Task: estimate the HSE06 on r2SCAN+rVV10 geometries result for the 180° domain wall on (10-10) in R3c LiTaO3 (the X wall, at +1% biaxial strain across the polar axis) (remark: not checked against measurements).
Answer: computed bandgap (of a single domain, on the supercell's k-mesh) 5.38 eV, computed bandgap (with the walls, on the supercell's k-mesh) 4.98 eV, ΔE_VBM relative to a single domain 0.05 eV and conduction band edge energy referenced to the single-domain conduction band edge -0.35 eV

Q: What does r2SCAN+rVV10 give for wz-Ga0.75Sc0.25N with a cation-site Lu concentration of 12.5% (stress-free, one quasi-random Ga30Sc12Lu6N48 cell) (remark: the same calculation in HSE06 missed its lab check)?
A: The computed bandgap (counting any defect levels) is 2.71 eV.

Q: What does GGA-PBEsol give for Si-doped t-ZrO2 (P42/nmc) with 6.25% cation substitution and 3.12% of O sites vacant, the vacancies left uncompensated (stress-free, one quasi-random Zr30Si2O62 cell) (remark: not checked against measurements)?
A: The computed bandgap (counting any defect levels) is 1.00 eV.

Task: estimate the HSE06 on r2SCAN+rVV10 geometries result for an antiparallel bilayer of GaSe-type AlS on H-MoTe2 in AbA CbbC stacking (sites lettered from the bottom, anions in capitals, strained to a common lattice) (remark: not checked against measurements).
Answer: computed bandgap 1.18 eV